Task: estimate the optB88-vdW//rev-vdW-DF2 result for the PF(a) → F(a) + P(a) dissociation step on the Si-terminated CoSi₂(111) facet (remark: the same calculation in rev-vdW-DF2 missed its lab check).
Answer: Ea from the adsorbed reactant 0.33 eV

Task: estimate the r2SCAN+rVV10//rev-vdW-DF2 result for the reaction CCHC(C)CHCHCC* → CCHCCHCHCC* + C* on Ru(0001) (remark: the same calculation in rev-vdW-DF2 missed its lab check).
Answer: Ea from the adsorbed reactant 1.32 eV

Task: estimate the rev-vdW-DF2 result for CH₃CHCHC* → CH₂CHCHC* + H* on Mo(110) (remark: this method missed its lab check).
Answer: Ea from the adsorbed reactant 0.49 eV

Q: What does r2SCAN+rVV10//rev-vdW-DF2 give for loss of the cyclic CH₂CH₂CHCHCH₂CHCHCH ligand from adsorbed Rh(cyclo-CH₂CH₂CHCHCH₂CHCHCH) to the Rh(111) surface, leaving Rh* (remark: the same calculation in rev-vdW-DF2 missed its lab check; a much lower path may exist; DFT didn't follow the whole path; the slab's lower magnetic state isn't used)?
A: The Ea from the adsorbed reactant is 1.01 eV.

Q: What does optB88-vdW//rev-vdW-DF2 give for the NH(a) → H(a) + N(a) dissociation step on the Al-terminated RuAl(100) facet (remark: the same calculation in rev-vdW-DF2 missed its lab check)?
A: The Ea from the adsorbed reactant is 1.64 eV.

Q: What does optB88-vdW//rev-vdW-DF2 give for the reaction Al(CH3CH(CH2)CH3)(N(CH3)2)* → Al(CH3CH(CH2)CH3)* + N(CH3)2* on Al-terminated Al3Ti(110) (remark: the same calculation in rev-vdW-DF2 missed its lab check)?
A: The Ea from the adsorbed reactant is 0.82 eV.

Task: estimate the rev-vdW-DF2 result for CH₃CHCH* → CH₂CHCH* + H* on Al/Rh-terminated RhAl(110) (remark: this method missed its lab check).
Answer: Ea from the adsorbed reactant 1.02 eV

Q: What does RPBE//rev-vdW-DF2 give for the reaction Ta(NH2)F* → TaF* + NH2* on N-terminated ε-TaN(10-11)?
A: The Ea from the adsorbed reactant is 0.66 eV.